Computed values

WMoC$_{2}$(10$\bar{1}$0) surface (P$\bar{6}$m2) by the study of adsorption in BEEF-vdW (on RPBE's structures) → BEEF-vdW ensemble uncertainty in the N adsorption energy 0.25 eV